DFT results

compound & system & theory & remark & result \\
\hline
NiSi growth by thermal ALD (Ni(C5H5)(NO) → Si$_{3}$H$_{8}$) on NiSi(111) with Ni/Si termination & doses: 10 Pa for 2 s then 100 Pa for 10 s, with 5 s purges & a mean-field microkinetic model on rev-vdW-DF2 (worse than guessing on published processes) & this model missed its lab check; the model has no sink for the precursor's carbon, so any that stays limits growth; saturation is unsure, as dense layers rebuild the surface; no growth of NiSi, with solid Si3N4 favoured; that may be false, as this functional puts deposition too far uphill & net Ni growth per cycle (100 °C) 0.00 atoms/nm²; net Si growth per cycle (100 °C) 0.00 atoms/nm² \\
thermal ALD of Ni2Si on Ni-terminated δ-Ni2Si(100) (axes b < a < c) from Ni(tmeda)Cl2, then SiH3Cl & doses: 10 Pa for 2 s then 100 Pa for 10 s, with 5 s purges, tmeda: tetramethylethylenediamine & a mean-field microkinetic model on rev-vdW-DF2 (worse than guessing on published processes) & this model missed its lab check; growth from the precursor alone may be false; the model has no sink for the precursor's carbon, so any that stays limits growth; some by-products' volatility is assumed; saturation is unsure, as dense layers rebuild the surface; by-products leave only because the model's crowding weakens their binding; unlimited, CVD-like growth from an endless supply of gas, off the film's composition, with solid C favoured; the amount may depend on the film's assumed reach & net Ni growth per cycle (300 °C) 35 atoms/nm²; net Si growth per cycle (300 °C) 69 atoms/nm²; net Ni growth per cycle (400 °C) 53 atoms/nm²; net Si growth per cycle (400 °C) 110 atoms/nm² \\
thermal ALD of NiSi$_{2}$ on Si-terminated NiSi$_{2}$(111) using Ni(PF$_{3}$)$_{4}$ and then SiH$_{4}$ & doses: 10 Pa for 2 s then 100 Pa for 10 s, with 5 s purges & a mean-field microkinetic model on RPBE//rev-vdW-DF2 (worse than guessing on published processes) & this model missed its lab check; no growth of NiSi2; that may be false, as this functional puts deposition too far uphill & net Ni growth per cycle (400 °C) 0.00 atoms/nm²; net Si growth per cycle (400 °C) 0.00 atoms/nm² \\